Computed values

## BiTaSe4, sheet
optB88-vdW results
WF: 5.7 eV